Formula & Space group & Functional & Atomic volume [A^3/atom] \\
\hline
LuOsPd & P1 & DFT-r2SCAN & 18 \\